Compound; Symmetry; System; Theory; Remark; Result
transfer of one H atom from adsorbed Cp to the Co(0001) surface to leave adsorbed cyclo[CCHCHCHCH]; -; -; harmonic transition-state theory on RPBE//rev-vdW-DF2; -; "200 °C forward rate constant, log10(k/s⁻¹) 2.0; 300 °C forward rate constant, log10(k/s⁻¹) 4.0; 400 °C forward rate constant, log10(k/s⁻¹) 5.5; log10 k_b (s⁻¹ per site, unit coverages) at 300 °C 9.1"
the aqueous cleavage of the Ge-Si bond of GeH3-SiH3 (a cluster model of SiGe) by F⁻; -; 3 further explicit waters, etchant at 1 mol/L, direct path with no adduct; PBE0-D3(BJ)/SMD//B3LYP-D4; "this method missed its lab check; ωB97M-V's barriers for Ge and SiGe are far above those from measured etch rates"; "largest free energy barrier at 25 °C measured from the reactants or any preceding minimum 163.5 kJ/mol; base-10 logarithm of the per-bond Eyring rate in s⁻¹ at 25 °C and an etchant concentration of 1 mol L⁻¹ -15.8"
the gas-phase reaction HfCl3(acac) → HfCl3 + acac; -; acac: acetylacetonato; a collision-limit estimate on CCSD(T)//PBE0-D3(BJ); not checked against measurements; "log10 of an upper bound on the high-pressure rate constant in s⁻¹ at 200 °C -38.9; log10 of an upper bound on the high-pressure rate constant in s⁻¹ at 300 °C -28.6; log10 of an upper bound on the high-pressure rate constant in s⁻¹ at 400 °C -21.4"
gas-phase dissociative ionization e⁻ + AlH2(hmds) → AlH(hmds)⁺ (rearranged) + H + 2 e⁻; -; hmds: bis(trimethylsilyl)amido; B2GP-PLYP-D3(BJ)//ωB97X-D3(BJ); not checked against measurements; thermochemical threshold at 0 K 9.14 eV
α-cristobalite SiO₂(101) surface with 4.9 single silanol groups/nm²; -; "reaction O-AlCl2* + OH → O-AlCl(OH)* + Cl (ligand's substitution by a radical; following O-H* + AlCl3 → O-AlCl2* + HCl; the grafted Al is bonded to one O and one OH of the surface), in-plane supercell area of 1.63 nm²"; rev-vdW-DF2//r2SCAN+rVV10; "not checked against measurements; an electron probably moves on adsorption; the surface has already gained unpaired spins"; E_ads before reaction (negative = bound) -1.37 eV
gas-phase DEA reaction SnCl₂(AsH₃) + e⁻ → SnCl(AsH₃) + Cl⁻; -; -; ωB97M-V//ωB97X-D3(BJ); not checked against measurements; thermochemical threshold at 0 K 0.41 eV
the gas-phase dissociative electron attachment e⁻ + MoMeF3 → MoMeF2⁻ + F; -; -; B2GP-PLYP-D3(BJ)//ωB97X-D3(BJ); not checked against measurements; thermochemical threshold at 0 K 4.04 eV
amorphous phase of InGaZnO₄ (3 K/ps quench); -; "O atom (bonded to 3 In and 1 Ga; 3.27 Å from the defect) at interstitial H (charge -1; as a hydroxyl; nearest metals Ga at 2.4 Å, Ga at 2.4 Å, In at 2.6 Å, In at 2.7 Å and In at 2.9 Å)"; r2SCAN meta-GGA; "such values missed their lab check; a learned potential made the glass; metals trap two of the electrons, and in HSE06 such forms are almost never as stable as charge +1"; "¹⁷O QCC (C_Q) 1.49 MHz; electric field gradient asymmetry parameter 0.34"
GaAs; F4̄3m; Sn_Ga at the ESF on the (111) plane, q = +1, with respect to the same defect in the bulk on the polar fault's low-energy side; r2SCAN (VASP); "not checked against measurements; uncertain by about 0.005 eV from the potential step across the fault"; "relative energy of the site in a cubic-stacked layer 1.2 Å from the fault centre towards the anion-terminated face -0.012 eV; E_seg (hexagonal stacking, 2.0 Å from the fault midplane toward the cation face) -0.029 eV; relative energy of the site in a hexagonally stacked layer 4.5 Å from the fault centre towards the anion-terminated face -0.026 eV; site energy at 5.3 Å from the fault center toward the cation face (cubic stacking) -0.014 eV; site energy at 8.6 Å from the fault center toward the cation face (cubic stacking) -0.001 eV"
diamond cubic Si; -; Hᵢ, charge 0, spin 1/2, about D3d symmetry, nucleus: Si with 1 H at 1.62 Å and 3 Si at 2.32 Å, with the most spin, mean of 2 alike; HSE06 hybrid DFT; "this charge is never the stable one; probably depends on the cell's size; the isotropic part lacks core polarization"; "²⁹Si principal hyperfine coupling constant (smallest in magnitude) -74.4 MHz; ²⁹Si principal hyperfine coupling constant (intermediate in magnitude) -74.4 MHz; ²⁹Si principal hyperfine coupling constant of largest magnitude -142 MHz"
Al/Rh-terminated RhAl(110) with adsorbed CH₃NC(CH₃)NCH; -; -; rev-vdW-DF2; this method missed its lab check; formation energy taking CH₄(g), NH₃(g) and H₂(g) as reference states 4.16 eV
otherwise H-covered 4H-SiC(0001) with bilayer steps; -; reaction H(g) + F* → HF(g) (abstraction by a radical) at a surface C atom at a step's edge, a neighbouring C bears H, 2.62 nm² cell; rev-vdW-DF2//r2SCAN+rVV10; not checked against measurements; "reactant adsorption energy (negative if bound) -0.07 eV; net reaction energy including product desorption, from separated reactants to separated products -1.80 eV; energy of the adsorbed products relative to the separated reactants, before desorption -1.97 eV; energy needed to release the adsorbed product into the gas phase 0.18 eV"
Na–W pair (neutral atoms, isolated); -; different orbitals for different spins, lowest state found; scalar-relativistic r2SCAN; -; "expectation value of the total spin-squared operator S² at r = 1.2 Å 3.80; expectation value of the total spin-squared operator S² at r = 1.3 Å 3.79; expectation value of the total spin-squared operator S² at r = 1.4 Å 3.86; expectation value of the total spin-squared operator S² at r = 1.5 Å 3.86; expectation value of the total spin-squared operator S² at r = 1.6 Å 8.88; expectation value of the total spin-squared operator S² at r = 1.8 Å 8.90"
polar Pca2₁ phase of ZrO₂ with 3.12 cat.% Ba and compensating vacancies on 1.56% of O sites; -; (111) thin film under 0% epitaxial strain, equal biaxial, one Zr₃₁BaO₆₃ SQS supercell, single-domain, Cartesian 1 along the longest lattice vector of the polar cell, 3 along +P with fluorite as the zero of polarization; r2SCAN+rVV10; not checked against measurements; d33,f along the film normal -2.90 pm/V
Si(CH₃)₃(OSiH₃) + NH₂OH reaction yielding Si(CH₃)₃(ONH₂) + SiH₃(OH) in water; -; undissociated species, c = 1 mol/L, pure H2O as implicit solvent only; DLPNO-CCSD(T)/CBS//B3LYP-D4 plus ωB97M-V/SMD solvation; checked against only a few measurements; G(products) − G(reactants) at 25 °C 18.7 kJ/mol
initially bare monoclinic HfO2(-111), after replacing 0.8 O per nm² by 2 Br each; -; reaction O(surface) + Br2(g) → 2 Br(surface) + 1/2 O2(g), 1.31 nm² cell; RPBE//r2SCAN+rVV10; not checked against measurements; mean reaction energy between zero coverage and this coverage 0.09 eV
I/Rh(111) adlayer system with atomic I; -; in-plane cell area 1.01 nm²; rev-vdW-DF2; -; "surface work function at 4.0 adsorbates/nm² 4.45 eV; mean Bader partial charge summed over each adsorbate, at 4.0 adsorbates per square nanometer -0.05 e; surface work function at 5.0 adsorbates/nm² 4.50 eV; mean Bader partial charge summed over each adsorbate, at 5.0 adsorbates per square nanometer -0.07 e; surface work function at 6.0 adsorbates/nm² 4.68 eV; mean Bader partial charge summed over each adsorbate, at 6.0 adsorbates per square nanometer -0.07 e"
HF-promoted Si–N hydrolysis of the silicon nitride model cluster Si(NH₂)₂(OH)-NHSiH₃ in water; -; associative attack at 1 molar etchant, with 3 more water molecules included explicitly; PBE0-D3(BJ)/SMD//B3LYP-D4; "this method missed its lab check; the change with temperature is unreliable; probably overstates the barrier, as another protonated group would leave first; ωB97M-V's Si-N barriers are far below those from measured etch rates"; base-10 logarithm of the per-bond Eyring rate in s⁻¹ at 80 °C and an etchant concentration of 1 mol L⁻¹ 5.3
gaseous Ru(dmpd)2; -; name: bis(2,4-dimethylpentadienyl)ruthenium; ωB97X-D3(BJ); -; "Ru Hirshfeld charge 0.38 e; Hirshfeld charge on each 2,4-dimethylpentadienyl ligand -0.19 e"
clean Ru(0001) surface; -; "reaction Ru(EtCp)2 → C14H17Ru* + H* (by C-H scission; Ru(EtCp)2 = bis(ethylcyclopentadienyl)ruthenium) at a full inhibitor layer of 2,2,6,6-tetramethyl-3,5-heptanedione (enol) (bound by Hthd → C11H19O2* + ½ H2; 1.9 per nm²), less one molecule per cell,, A = 1.57 nm², P = 10 Pa"; transition-state theory on rev-vdW-DF2//r2SCAN+rVV10; "not checked against measurements; assumes that the H is carried off; the inhibitors move aside, over an unknown barrier; with estimated vibrations"; "log₁₀ of the net reaction rate per surface site (s⁻¹) at 150 °C, side reactions ignored 2.8; log₁₀ of the net reaction rate per surface site (s⁻¹) at 250 °C, side reactions ignored 2.4; log₁₀ of the net reaction rate per surface site (s⁻¹) at 350 °C, side reactions ignored 1.8"
β-Si₃N₄; P6₃/m; Ag_Si, net spin moment: 1 μB for charge -2, 0 μB for charge -3; HSE06 hybrid DFT; -; "generalized coordinate change ΔQ, charge states -2/-3 1.90 amu^½ Å; maximum displacement of any atom between the q = -2 and q = -3 geometries 0.17 angstrom"
single Cu atom on free-standing ML 1H-MoS₂ with a pair of nearest-neighbour vacant S columns; -; -; HSE06+rVV10 on r2SCAN+rVV10 geometries; "the same calculation in r2SCAN+rVV10 missed its lab check; a lower state that displaces an atom of the sheet isn't counted"; "depth of the deepest binding site below the free-atom energy (positive if bound) 3.35 eV; energy of the lowest-energy site referenced to the adatom on the pristine sheet -1.98 eV"
the reaction MoF6* → MoF5* + F* on Mo(110) precovered with 10.7 F per nm²; -; 1.12 nm² cell; RPBE//rev-vdW-DF2; "the layer has a lower arrangement that the search missed; the layer rearranges into a higher form than its reference, and a lower one may exist; DFT didn't follow the whole path; the clean surface's value is doubtful"; ΔE_a,app (covered − clean), with gas-phase reference states 1.08 eV
reaction TiBr4(g) + 3 Al(CH3)3(g) → Al3Ti(s) + 5/2 C2H6(g) + 4 CH3Br(g); -; -; rev-vdW-DF2; this method missed its lab check, putting depositions too far uphill; "reaction energy without zero-point or thermal corrections 2.07 eV; free energy change of the reaction at 200 °C, 1 bar of each gas 1.79 eV; free energy change of the reaction at 300 °C, 1 bar of each gas 1.68 eV; free energy change of the reaction at 400 °C, 1 bar of each gas 1.59 eV"